{"formula": "LaPtZn2", "sg": "Cmcm", "xc": "r2SCAN meta-GGA", "computed band gap [eV]": 0.00}
{"formula": "As2Fe3SiTi3", "sg": "P-62m", "xc": "GGA-PBE", "largest atomic moment [μB]": 1.52, "magnetisation [T]": 0.00, "size of the spin polarisation at Fermi level [%]": 0.0, "lead of parallel spins over the best other order [meV per magnetic atom]": -13}
{"formula": "K2O12STi6", "sg": "C2/m", "xc": "r²SCAN+rVV10", "density [g/cm³]": 3.28, "energy above competing phases [meV/atom]": 28, "cohesive energy [eV/atom]": 6.36}
{"formula": "GaMgSc2Si", "sg": "Pmc21", "xc": "r2SCAN meta-GGA", "density [g/cm³]": 3.66, "energy above competing phases [meV/atom]": -3, "cohesive energy [eV/atom]": 4.10, "states at Fermi level [per eV per atom]": 0.50}
{"formula": "FFeLiO4V", "sg": "P-1", "xc": "r²SCAN+U", "density [g/cm³]": 3.41, "energy above competing phases [meV/atom]": 16}
{"formula": "As2La7Se6", "sg": "Fm-3m", "xc": "r2SCAN meta-GGA", "net moment [μB/atom]": 0.00}
{"formula": "Cu2(CO3)Br2", "sg": "C2", "xc": "a study of an altermagnet's splitting in HSE06 (with r²SCAN's k-mesh correction)", "remark": "from a coarse k-mesh", "mean altermagnetic splitting in HSE06 [eV]": 0.111}
{"formula": "V4Si2O11", "sg": "P1", "xc": "PET-OMat, harmonic (on a structure that the potential relaxed and DFT didn't)", "lowest optical phonon at Γ (negative if imaginary) by a learned potential [cm⁻¹]": 125, "highest phonon at Γ without the LO shift by a learned potential [cm⁻¹]": 883, "lowest phonon among the waves that double the cell (negative if imaginary) by a learned potential [cm⁻¹]": 72, "most imaginary phonon (negative, or 0 if there is none) by a learned potential [cm⁻¹]": 0, "top of the phonon spectrum by a learned potential [cm⁻¹]": 968, "mean phonon frequency by a learned potential [cm⁻¹]": 432}
{"formula": "F4O5S3", "sg": "P1", "xc": "r²SCAN+D4", "net moment [μB/atom]": 0.00}
{"formula": "Ag2GeTe4Zn", "sg": "I-4", "xc": "r²SCAN+rVV10", "net moment [μB/atom]": 0.00}
{"formula": "La4O9Y2", "sg": "C2/m", "xc": "GGA-PBE", "computed least direct gap [eV]": 3.62}
{"formula": "Sr4Fe3SnO12", "sg": "R-3", "xc": "r²SCAN+U", "volume [Å³/atom]": 11.9}
{"formula": "F5H4Na", "sg": "I41/a", "xc": "GGA-PBE", "net moment [μB/atom]": 0.00}
{"formula": "NiO3Re", "sg": "P-31c", "xc": "r²SCAN+U", "energy of formation [eV/atom]": -1.40}
{"formula": "Cl6CuRb2Rh", "sg": "Fm-3m", "xc": "r²SCAN with spin-orbit coupling", "spin splitting at the valence edge in r2SCAN [meV]": 0.000, "Rashba coefficient of the valence edge in r2SCAN [eV Å]": 0.00, "spin splitting at the conduction edge in r2SCAN [meV]": 0.000, "Rashba coefficient of the conduction edge in r2SCAN [eV Å]": 0.00, "valley splitting of the valence edge in r2SCAN [meV]": 0.000}
{"formula": "cubic perovskite potassium magnesium chloride", "xc": "r²SCAN0", "computed least direct gap [eV]": 7.66, "density [g/cm³]": 2.32, "energy above competing phases [meV/atom]": 21, "measured": "KMgCl3 (phase not stated): density = 2.2 g/cm³"}
{"formula": "RbKMnBr5", "sg": "Pmmm", "xc": "r²SCAN+U", "density [g/cm³]": 3.39, "energy above competing phases [meV/atom]": 51}
{"formula": "MgSb2Sn", "sg": "I-42d", "xc": "GGA-PBE", "net moment [μB/atom]": 0.00}
{"formula": "LiNiF4", "sg": "P1", "xc": "r²SCAN+U", "largest atomic moment [μB]": 1.71, "magnetisation [T]": 0.00, "lead of parallel spins over the best other order [meV per magnetic atom]": -1}
{"formula": "HgSe2Sr", "sg": "Pnma", "xc": "HSE06 hybrid DFT", "computed least direct gap [eV]": 2.38}
{"formula": "Na2SnSe2", "sg": "P-3m1", "xc": "r²SCAN+rVV10", "density [g/cm³]": 4.09, "energy above competing phases [meV/atom]": 115, "cohesive energy [eV/atom]": 3.09}
{"formula": "Eu5Nb4O16(AsO4)", "sg": "C2/c", "xc": "r2SCAN meta-GGA", "energy of formation [eV/atom]": -2.98}
{"formula": "In4Sr", "sg": "I4/mmm", "xc": "the RPA on formation and cohesion (on PBEsol's orbitals)", "cohesive energy by the RPA [eV per atom]": 2.49}
{"formula": "F4RbU", "sg": "Pbcm", "xc": "r2SCAN meta-GGA", "energy of formation [eV/atom]": -3.65}